{"formula": "CsBaVO4", "sg": "Pnma", "xc": "r2SCAN", "bulk elastic modulus [GPa]": 50}
{"formula": "BaLaHOF2", "sg": "R-3m", "xc": "r²SCAN+rVV10", "bulk elastic modulus [GPa]": 76}
{"formula": "TaGe", "sg": "P4/nmm", "xc": "r2SCAN", "bulk elastic modulus [GPa]": 171}
{"formula": "In2CrTe4", "sg": "C2", "xc": "r2SCAN", "bulk elastic modulus [GPa]": 27}
{"formula": "Mg2CdTeSe2", "sg": "Pmn21", "xc": "r²SCAN+rVV10", "bulk elastic modulus [GPa]": 47}
{"formula": "MgHfSi2Te6", "sg": "R3", "xc": "r2SCAN", "bulk elastic modulus [GPa]": 18}
{"formula": "AgSi2P3", "sg": "Cc", "xc": "r2SCAN", "bulk elastic modulus [GPa]": 93}
{"formula": "LiHgZnInSe2S2", "sg": "P1", "xc": "r²SCAN+rVV10", "bulk elastic modulus [GPa]": 51}
{"formula": "CsNdTeSe", "sg": "R3m", "xc": "r2SCAN", "bulk elastic modulus [GPa]": 31}
{"formula": "TiW2Co9", "sg": "R-3m", "xc": "r2SCAN", "bulk elastic modulus [GPa]": 268}
{"formula": "Sc4NiAu3Pb4", "sg": "P-43m", "xc": "r2SCAN", "bulk elastic modulus [GPa]": 90}
{"formula": "LiAl2SbTe2", "sg": "I-4m2", "xc": "r²SCAN+D4", "bulk elastic modulus [GPa]": 38}
{"formula": "PdPtGaAl", "sg": "P21", "xc": "r2SCAN", "bulk elastic modulus [GPa]": 180}
{"formula": "X1-yttrium oxyorthosilicate", "xc": "r2SCAN", "bulk elastic modulus [GPa]": 151, "experimental value": "Y2SiO5 (X2, C2/c): bulk modulus 108 GPa (ceramic)"}
{"formula": "La3Cu2Sb4", "sg": "I-42d", "xc": "r2SCAN", "bulk elastic modulus [GPa]": 66}
{"formula": "InTaF6", "sg": "Ia-3", "xc": "r2SCAN", "bulk elastic modulus [GPa]": 17}